DFT results

formula & symmetry & case & theory & remark & surface energy γ [J/m²] \\
\hline
Cu1 Ga1 Zn3 & No. 63 & (100) face, 4.3 Å thick film & DFT (LDA) & - & 1.03 \\
Au5 Ga1 Sc6 & No. 65 & (010) face, 14.3 Å thick film & DFT-PBEsol & - & 1.21 \\
Al9 Nb2 Ta1 & No. 12 & (100) face, 8.6 Å thick film & PET-OMat-S (machine-learned potential) & - & 2.06 \\
C1 Si5 Sn2 & No. 8 & (010) face, 3.9 Å thick film & DFT (LDA) & doubtful: it includes the strain energy of another functional's geometry & 0.99 \\
Ag2 In5 Sr1 & No. 71 & (010) face, 12.2 Å thick film & DFT-r2SCAN & - & 0.72 \\
Ag4 Ca1 Zn2 & No. 139 & (100) face, 10.4 Å thick film & HISS & doubtful: it includes the strain energy of another functional's geometry & 0.92 \\
Pd3 Ti1 Zn2 & No. 123 & (110) face, 8.1 Å thick film & BEEF-vdW & doubtful: it includes the strain energy of another functional's geometry & 1.44 \\
Ga1 Hf2 N1 & No. 166 & (11$\bar{2}$0) face, 6.4 Å thick film & PET-MAD-S 1.6 (machine-learned potential) & - & 2.16 \\
Al1 Co2 Si1 & No. 225 & (110) face, 5.9 Å thick film & DFT-PBEsol & - & 1.87 \\
Ag1 Cu2 Ni1 & No. 139 & (100) face, 9.3 Å thick film & PET-OMat-S (machine-learned potential) & - & 1.45 \\
As4 In5 Sb1 & No. 44 & (100) face, 6.6 Å thick film & PET-OMAD-S (machine-learned potential) & - & 0.51 \\
K2NaI3 & Immm & (100) surface, 4.8 Å film & DFT-r2SCAN & - & 0.17 \\
La3As2S & Immm & (100) surface, 8.5 Å film & r²SCAN+SOC & - & 1.20 \\
NiAs-type IrSn & - & (100) face, 10.0 Å thick film & PET-OMAD-S (machine-learned potential) & - & 1.56 \\
Al2 As1 Ga4 Sb5 & No. 5 & (100) face, 19.2 Å thick film & DFT-HSE06 & - & 0.59 \\
Be1 K4 P2 & No. 166 & (11$\bar{2}$0) face, 13.8 Å thick film & r²SCAN+D3(BJ)-ATM & - & 0.44 \\
Mo1 Nb2 W2 & No. 42 & (010) face, 9.0 Å thick film & DFT (LDA) & doubtful: it includes the strain energy of another functional's geometry & 3.26 \\
Hf2PtGe2 & C2/m & (010) surface, 8.1 Å film & DFT-r2SCAN & - & 1.93 \\
Ga1 Ge2 Ir1 & No. 63 & (110) face, 3.6 Å thick film & DFT-r2SCAN & - & 0.91 \\
Ba2 Li2 S5 Zr1 & No. 12 & (010) face, 8.0 Å thick film & DFT-HSE06 & - & 0.52 \\
I5 Li1 Na4 & No. 71 & (100) face, 4.4 Å thick film & r²SCAN+D4 & - & 0.22 \\
Pu2Pt & Pnma & (001) surface, 18.4 Å film & MACE-MPA-0 (machine-learned potential) & - & 0.96 \\
Hf2 Ir1 Mn1 & No. 123 & (110) face, 11.2 Å thick film & BEEF-vdW & doubtful: it includes the strain energy of another functional's geometry & 2.23 \\
Mg2Co3Ga & P63/mmc & (10-10) surface, 12.6 Å film & DFT-HSE06 & doubtful: it includes the strain energy of another functional's geometry & 1.39 \\